initially bare Ge(100), with buckled dimers (p(2×2)), after adsorbing 6.3 HBr per nm², removal of one surface atom as GeBr2(g), 1.28 nm² cell | rev-vdW-DF2//r2SCAN+rVV10 (remark: not checked against measurements; a rebuilt layer, which a real surface needn't reach; an upper bound) | E_rem, lowest value among the sites found, any ligands sourced from the surface 1.34 eV
clean (2×2) adatom-reconstructed Si(111) surface, with rest atoms, after uptake of 1.3 H atoms/nm², removal of one surface atom as SiH2(g), 1.53 nm² surface cell | RPBE//r2SCAN+rVV10 (remark: not checked against measurements; an upper bound) | E_rem, lowest value among the sites found, any ligands sourced from the surface 4.71 eV
initially bare Pt(111), after adsorbing 5.0 Br per nm², removal of one surface atom as PtBr4(g), 0.80 nm² cell | rev-vdW-DF2//r2SCAN+rVV10 (remark: not checked against measurements; an upper bound; r2SCAN+rVV10's magnetism here may be an artefact) | E_rem, lowest value among the sites found, any ligands sourced from the surface 6.63 eV
initially bare InP(110), after adsorbing 12.2 H per nm², removal of one surface atom as InH2(g), 1.47 nm² cell | rev-vdW-DF2//r2SCAN+rVV10 (remark: not checked against measurements; a rebuilt layer, which a real surface needn't reach; an upper bound) | E_rem, lowest value among the sites found, any ligands sourced from the surface 3.50 eV
MoS2 monolayer with F on 8.6 S sites per nm², removal of one surface atom as MoF6(g), 1.40 nm² surface cell | RPBE//r2SCAN+rVV10 (remark: not checked against measurements; a rebuilt layer, which a real surface needn't reach; an upper bound; its electronic state is in doubt) | E_rem, lowest value among the sites found, any ligands sourced from the surface 8.82 eV
H adsorbed on clean diamond C(100)-2×1 with unbuckled dimers, 19.8 atoms/nm², removal of one surface atom as CH4(g), 1.01 nm² surface cell | r2SCAN+rVV10 (remark: not checked against measurements; a rebuilt layer, which a real surface needn't reach; an upper bound; r2SCAN+rVV10's magnetism here may be an artefact) | E_rem, lowest value among the sites found, any ligands sourced from the surface 0.81 eV
rearranged form of amorphous Al2O3 with OH, after adsorbing 3.6 HCl per nm², removal of one surface atom as H2O(g), 1.11 nm² cell | HSE06//r2SCAN+rVV10 (remark: not checked against measurements; a rebuilt layer, which a real surface needn't reach; an upper bound; one patch of a glass that a learned potential made) | E_rem, lowest value among the sites found, any ligands sourced from the surface 0.94 eV
rearranged configuration of the OH-covered amorphous InGaZnO4 surface after exchange of 6.9 OH groups per nm² for F, removal of one surface atom as GaF3(g), 1.16 nm² surface cell | HSE06//r2SCAN+rVV10 (remark: not checked against measurements; an upper bound; one patch of a glass that a learned potential made) | E_rem, lowest value among the sites found, any ligands sourced from the surface 5.58 eV
initially bare Ru(0001), after adsorbing 23.8 F per nm², removal of one surface atom as RuF4(g), 0.76 nm² cell | RPBE//r2SCAN+rVV10 (remark: not checked against measurements; a rebuilt layer, which a real surface needn't reach; an upper bound) | E_rem, lowest value among the sites found, any ligands sourced from the surface -0.22 eV
reconstructed, initially clean β-Si3N4(0001) slab with 3 Cl substituted for each of 2.0 N atoms per nm², removal of one surface atom as SiCl4(g), 1.50 nm² surface cell | rev-vdW-DF2//r2SCAN+rVV10 (remark: not checked against measurements; a rebuilt layer, which a real surface needn't reach; an upper bound) | E_rem, lowest value among the sites found, any ligands sourced from the surface 8.91 eV
Ni(100) slab, initially bare, with S surface coverage of 8.3 atoms per square nanometre, removal of one surface atom as Ni(g), 0.96 nm² surface cell | r2SCAN+rVV10 (remark: not checked against measurements; an upper bound) | E_rem, lowest value among the sites found, any ligands sourced from the surface 6.21 eV
aminated monoclinic HfO2(001) slab (bridging NH2: 3.8 nm⁻², bridging OH: 3.8 nm⁻²) with 7.6 HCl nm⁻² adsorbed, removal of one surface atom as HfCl4(g), 1.05 nm² surface cell | RPBE//r2SCAN+rVV10 (remark: not checked against measurements; a rebuilt layer, which a real surface needn't reach; an upper bound; the starting surface has a lower form) | E_rem, lowest value among the sites found, any ligands sourced from the surface 0.43 eV
rearranged form of bare C54-TiSi2(001), after adsorbing 5.1 H per nm², removal of one surface atom as Ti(g), 1.57 nm² surface cell | RPBE//r2SCAN+rVV10 (remark: not checked against measurements; an upper bound) | E_rem, lowest value among the sites found, any ligands sourced from the surface 6.23 eV
initially bare TiN(100), after replacing 8.4 N per nm² by 3 F each, removal of one surface atom as TiF4(g), 0.71 nm² surface cell | rev-vdW-DF2//r2SCAN+rVV10 (remark: not checked against measurements; a rebuilt layer, which a real surface needn't reach; an upper bound) | E_rem, lowest value among the sites found, any ligands sourced from the surface 1.43 eV
rearranged surface-fluorinated rutile TiO2(110) slab (terminal F_t and bridging F_br) with HF adsorbed at an areal density of 7.0 nm⁻², removal of one surface atom as TiF4(g), 1.15 nm² surface cell | RPBE//r2SCAN+rVV10 (remark: not checked against measurements; a rebuilt layer, which a real surface needn't reach; an upper bound; sensitive to the slab's thickness) | E_rem, lowest value among the sites found, any ligands sourced from the surface 0.03 eV
Cl-covered NiAl(110) at a coverage of 4.3 Cl atoms/nm², starting from the clean surface, removal of one surface atom as NiCl2(g), 0.92 nm² surface cell | RPBE//r2SCAN+rVV10 (remark: not checked against measurements; an upper bound) | E_rem, lowest value among the sites found, any ligands sourced from the surface 2.87 eV